Simulation summary

compound	case	method	remark	result
a free-standing (100) film of 6 cation layers cut from polar orthorhombic (Pca21) Hf0.5Zr0.5O2	polar axis c, Hf and Zr in alternate planes, with 1 × (O replaced by 2 Cl) on each face per 26 Å² cell	r²SCAN+rVV10	not checked against measurements	E_surf (mean of both faces, relative to the crystal and free HCl and H2O at 0 K) 1.2 J m-2; E_form referenced to monoclinic P21/c bulk and free molecular HCl and H2O at 0 K 358.1 meV per cation; bulk energy of the parent phase with respect to monoclinic P21/c bulk 38.7 meV per cation; formation energy of the Cl-substituted slab from the clean slab and HCl with loss of H2O, per O replaced by 2 Cl (negative if favourable) -1.066 eV; vacuum level on the side the polarization points toward minus that on the opposite side -0.31 eV; ionisation energy minus that of the adsorbate-free film (taken from the bulk valence band edge, mean of both sides) 1.28 eV
unsupported (001) nanosheet comprising 2 cationic layers of t-HfO2 (P42/nmc)	indexing cell: 3.6 × 3.6 × 5.2 Å, adsorbates: none, symmetry: constrained	one-shot HSE06 on r²SCAN+rVV10 orbitals and geometries	not checked against measurements; keeps its phase only while its symmetry is held	E_surf (mean of both faces) 1.2 J m-2; energy above the bulk monoclinic (P21/c) polymorph 1124.6 meV per cation
freestanding anatase (I41/amd) TiO2 (112) slab with 6 cation layers	1 × (2 N replacing 3 O) per surface in a 29 Å² cell	r²SCAN+rVV10	not checked against measurements	E_surf (mean of both faces, relative to the crystal and free NH3 and H2O at 0 K) 4.0 J m-2; ΔE_rxn for the bare film reacting with NH3 to release H2O, per 3 O exchanged for 2 N (negative = exothermic) 5.075 eV; magnitude of the vacuum-level step across the film 0.00 eV; ionisation energy minus that of the adsorbate-free film (taken from the bulk valence band edge, mean of both sides) -1.07 eV
a free-standing (100) film of 6 cation layers cut from polar orthorhombic (Pca21) ZrO2	polar axis c, with 2 HF taken up on each face per 26 Å² cell	HSE06 on r²SCAN+rVV10 geometries	not checked against measurements	E_surf (mean of both faces, relative to the crystal and free HF at 0 K) -0.8 J m-2; total energy referenced to the bulk monoclinic (P21/c) crystal and isolated HF molecules at T = 0 K -150.6 meV per cation; bulk energy of the parent phase with respect to monoclinic P21/c bulk 62.7 meV per cation; average adsorption energy E_ads per HF molecule, referenced to the clean slab (negative if favourable) -1.743 eV
unsupported (101) slab of rutile SnO2 (space group P42/mnm) containing 6 cation layers	clean slab	r²SCAN+rVV10	not checked against measurements	E_surf (mean of both faces) 1.9 J m-2; total energy referenced to the bulk rutile structure (space group P42/mnm) 546.3 meV per cation; magnitude of the vacuum-level step across the film 0.00 eV
unsupported (110) nanosheet of 10 cation layers taken from cubic rock-salt MgO (Fm-3m)	2 added O per 50 Å² on each face, bound as peroxide, 2×2 supercell	r²SCAN on r²SCAN+rVV10 geometries	not checked against measurements	E_surf (mean of both faces, relative to the crystal and free O2 at 0 K) 2.3 J m-2; energy relative to the bulk rock salt (Fm-3m) phase and free O2 at 0 K 356.1 meV per cation; adsorption energy per O atom as peroxide, relative to the bare film and O2 (negative if favorable) -0.336 eV; magnitude of the vacuum-level step across the film 0.00 eV
a free-standing (11-20) film of 10 cation layers cut from wurtzite (P63mc) ZnO	with 3 H2O taken up on each face per 29 Å² cell	PBEsol on r²SCAN+rVV10 geometries	the same calculation in r2SCAN+rVV10 missed its lab check	E_surf (mean of both faces, relative to the crystal and free H2O at 0 K) -0.7 J m-2; average adsorption energy E_ads per H2O molecule, referenced to the clean slab (negative if favourable) -1.033 eV
C2/m β-Ga2O3 as a free-standing (100) film of 6 cation layers	indices based on a 12.2 × 3.0 × 5.8 Å unit cell, 2×1 supercell, coverage of 2 HF per 35 Å² on each side	r²SCAN+rVV10	not checked against measurements	E_surf (mean of both faces, relative to the crystal and free HF at 0 K) -0.1 J m-2; energy relative to the bulk β (C2/m) phase and free HF at 0 K -23.1 meV per cation; average adsorption energy E_ads per HF molecule, referenced to the clean slab (negative if favourable) -1.119 eV